DFT results

- Pt4Au (I4/m, tetragonal): optPBE-vdW density of states N(E) averaged over approximately EF ± 0.2 eV 1.434 states/eV per atom
- Ti2PSb (P63/mmc, hexagonal), Sn_{Sb}, 1 of 8 replaced: HSE06 density of states N(E) averaged over approximately EF ± 0.4 eV 0.380 states/eV per atom